DFT results

Crystal, Symmetry, Case, Functional, Remark, Result
the aqueous cleavage of the Si-O bond of SiF2-O in the ring SiF2O(SiH2O)4 (a cluster model of SiO2) by acid hydrolysis with H3O⁺, -, "3 further explicit waters, etchant at 1 mol/L, associative path", ωB97M-V/SMD//B3LYP-D4, "this method missed its lab check; probably too high, as the hydronium must stay beside the bond", "G(reactant complex) − G(separated reactants) at 25 °C 39.5 kJ mol⁻¹; G(TS1) − G(separated reactants) for Si–O formation at 25 °C 67.5 kJ mol⁻¹; free energy of intermediate 1 (adduct) at 25 °C with respect to the separated reactants 58.2 kJ mol⁻¹; G_rel of the 2nd TS (H transfer, 25 °C, reference: reactants at infinite separation) 75.4 kJ mol⁻¹; ΔG(IM2) relative to isolated reactants (adduct, T = 25 °C) 74.5 kJ mol⁻¹; relative Gibbs energy of the third transition state (hydrogen transfer, 25 °C, separated reactants = 0) 77.9 kJ mol⁻¹"
glassy In2O3, -, "O atom (of a hydroxyl; neighbours In at 2.19 Å (which has 5 O), In at 2.25 Å (5 O), In at 2.54 Å (6 O); H at 0.978 Å; 0.98 Å from the defect) at interstitial H (charge +1; as a hydroxyl; nearest metals In at 2.6 Å, In at 2.6 Å, In at 2.6 Å, In at 3.1 Å and In at 3.5 Å), 1 eV broadening, energies calibrated against the measured ZnO peak", r²SCAN with a full core hole, such values missed their lab check; a learned potential made the glass, O K-edge absorption threshold (taken at a cross-section of 0.25 Mb) 533.17 eV; normalized first moment of the O K-edge XAS spectrum over 528–548 eV 539.14 eV; oxygen K-edge absorption peak energy (1st of 2 peaks) 535.7 eV; energy position of oxygen K-edge XANES peak 2 of 2 538.9 eV
RuAl, Pm-3m, "free-standing [100] NW (diameter 1.47 nm), Al19Ru19 per period, 38 atoms in total", PBEsol on rescaled r²SCAN geometries, functionals differ widely on its moments, DOS at EF 1.01 states/(eV atom)
S-for-Si substitution at the (110) twin boundary of MnP-structure NiSi, -, with 1.47 solute atoms per square nanometre, RPBE, not checked against measurements, segregation energy from the same sort of site in bulk NiSi (negative if bound) at the most stable site -0.25 eV
TiN(100) (clean surface), -, "Mo(C6H6)2 adsorbed on a full inhibitor layer of bis(dimethylamino)dimethylsilane (bound by SiMe2(NMe2)2 → SiC4H12N* + C2H6N*; 1.1 per nm²), less one molecule per cell,, cell footprint 1.78 nm²", optB88-vdW//r²SCAN+rVV10, not checked against measurements; a structure isn't fully relaxed; its electronic state is in doubt, non-dissociative adsorption energy (negative if bound) -1.02 eV
dissociative electron attachment to gas-phase RuHF2 yielding F⁻ and RuHF, -, -, r²SCAN-D4//ωB97X-D3(BJ), not checked against measurements; a ground state's spin is unsure, reaction threshold energy from thermochemistry at 0 K 1.77 eV
unsupported (100) nanosheet comprising 6 cationic layers of orthorhombic Pca21-ZrO2, -, "[001] polar axis, added O coverage of 1 per 26 Å² on each face, bound as peroxide", one-shot HSE06 on r²SCAN+rVV10 orbitals and geometries, not checked against measurements; it may have no barrier to the lower form; only metastable; the k-mesh can miss a band edge, average bulk-based EA of the two surfaces 2.82 eV
"hydroxylated α-Al2O3(0001), with 15.3 bridging OH per nm²", -, "Cl atom (bonded to Mo; accepting an H bond from O) of intact adsorbed MoOCl4, coverage 0.73 per nm²", PBEsol ΔSCF on r²SCAN+rVV10 geometries, "not checked against measurements; a bond of the surface opens; less sure, as electrons probably drifted into a level that the hole pulls down", Cl 2p3/2 core-level shift (CLS) from the line of Cl bound to Mo in gas-phase MoOCl4 -3.50 eV